Compound  Symmetry  Case  Theory  Result
cubic La2MgTl  Fm-3m  -  PET-OMat-S (machine-learned potential)  lowest optical phonon at the zone centre (negative if imaginary) 72.56 cm⁻¹
hexagonal KLiTe2  P63/mmc  at a pressure of 3 GPa  HSE06  calculated smallest direct gap 0.441 eV
tetragonal Fe2Co3Ga  P4/mmm  +3% (100) biaxial strain  PBEsol  lattice constant c 8.629 Å; density 8.669 g/cm³; mean distance to the nearest neighbour 2.443 Å; shortest distance from Ga to its first shell of neighbours 2.505 Å; longest distance from Ga to its first shell of neighbours 2.505 Å; strain normal to the (100) plane -3.308 %
tetragonal CsInS2  I4/mcm  -  r2SCAN  static dielectric constant 7.6